Ca2CoGe2 [C2/m] / DFT (r2SCAN) / Ca 3d projected DOS at the Fermi level (states/eV per Ca atom): 0.19 / Co 3d projected DOS at the Fermi level (states/eV per Co atom): 0.67 / Ge 4s projected DOS at the Fermi level (states/eV per Ge atom): 0.017 / Ge 4p projected DOS at the Fermi level (states/eV per Ge atom): 0.25
SrLaCu3 [Cmcm] / DFT (r2SCAN) / Sr 4d projected DOS at the Fermi level (states/eV per Sr atom): 0.74 / La 5d projected DOS at the Fermi level (states/eV per La atom): 1.23 / La 4f projected DOS at the Fermi level (states/eV per La atom): 0.12 / Cu 3d projected DOS at the Fermi level (states/eV per Cu atom): 0.068
Mo<sub>6</sub>BaTe<sub>3</sub>S<sub>3</sub> [No. 174] / r2SCAN+rVV10 / Ba 5d projected DOS at the Fermi level (states/eV per Ba atom): 0.010 / Mo 4d projected DOS at the Fermi level (states/eV per Mo atom): 0.021 / Te 5s projected DOS at the Fermi level (states/eV per Te atom): 0.00 / Te 5p projected DOS at the Fermi level (states/eV per Te atom): 0.004 / S 3p projected DOS at the Fermi level (states/eV per S atom): 0.003
InRh<sub>2</sub>Zr<sub>2</sub> [No. 127] / DFT (r2SCAN) / Zr 4d projected DOS at the Fermi level (states/eV per Zr atom): 0.74 / Rh 4d projected DOS at the Fermi level (states/eV per Rh atom): 0.33 / In 5s projected DOS at the Fermi level (states/eV per In atom): 0.039 / In 5p projected DOS at the Fermi level (states/eV per In atom): 0.39
Ti<sub>4</sub>InSe<sub>8</sub> [No. 166] / r2SCAN+rVV10 / In 5s projected DOS at the Fermi level (states/eV per In atom): 0.072 / In 5p projected DOS at the Fermi level (states/eV per In atom): 0.034 / Ti 3d projected DOS at the Fermi level (states/eV per Ti atom): 0.97 / Se 4p projected DOS at the Fermi level (states/eV per Se atom): 0.075
AlRh<sub>2</sub>Y [No. 225] / DFT (r2SCAN) / Y 4d projected DOS at the Fermi level (states/eV per Y atom): 0.22 / Rh 4d projected DOS at the Fermi level (states/eV per Rh atom): 0.10 / Al 3p projected DOS at the Fermi level (states/eV per Al atom): 0.22
Al<sub>4</sub>AgLa [No. 12] / DFT (r2SCAN) / La 5d projected DOS at the Fermi level (states/eV per La atom): 0.47 / La 4f projected DOS at the Fermi level (states/eV per La atom): 0.11 / Ag 4d projected DOS at the Fermi level (states/eV per Ag atom): 0.050 / Al 3p projected DOS at the Fermi level (states/eV per Al atom): 0.22
BiLa<sub>4</sub>TeS<sub>2</sub> [No. 74] / r2SCAN+rVV10 / La 5d projected DOS at the Fermi level (states/eV per La atom): 0.72 / La 4f projected DOS at the Fermi level (states/eV per La atom): 0.15 / Bi 6s projected DOS at the Fermi level (states/eV per Bi atom): 0.002 / Bi 6p projected DOS at the Fermi level (states/eV per Bi atom): 0.16 / Te 5s projected DOS at the Fermi level (states/eV per Te atom): 0.002 / Te 5p projected DOS at the Fermi level (states/eV per Te atom): 0.090
Sn<sub>3</sub>NiY [No. 57] / DFT (r2SCAN) / Y 4d projected DOS at the Fermi level (states/eV per Y atom): 0.67 / Ni 3d projected DOS at the Fermi level (states/eV per Ni atom): 0.41 / Sn 5s projected DOS at the Fermi level (states/eV per Sn atom): 0.039 / Sn 5p projected DOS at the Fermi level (states/eV per Sn atom): 0.34
TaZrB<sub>2</sub> [No. 38] / DFT (r2SCAN) / Zr 4d projected DOS at the Fermi level (states/eV per Zr atom): 0.51 / Ta 5d projected DOS at the Fermi level (states/eV per Ta atom): 0.54 / B 2p projected DOS at the Fermi level (states/eV per B atom): 0.072
Mn<sub>5</sub>VSi<sub>2</sub> [No. 166] / DFT (r2SCAN) / V 3d projected DOS at the Fermi level (states/eV per V atom): 0.044 / Mn 3d projected DOS at the Fermi level (states/eV per Mn atom): 0.62 / Si 3p projected DOS at the Fermi level (states/eV per Si atom): 0.026
Sn<sub>3</sub>Ir<sub>4</sub>MgY<sub>2</sub> [No. 115] / DFT (r2SCAN) / Y 4d projected DOS at the Fermi level (states/eV per Y atom): 0.63 / Ir 5d projected DOS at the Fermi level (states/eV per Ir atom): 0.45 / Sn 5s projected DOS at the Fermi level (states/eV per Sn atom): 0.056 / Sn 5p projected DOS at the Fermi level (states/eV per Sn atom): 0.36